DFT results

L10 AuNi(110) surface, 8.3-Å-thick slab | PBE | work function 5.10 eV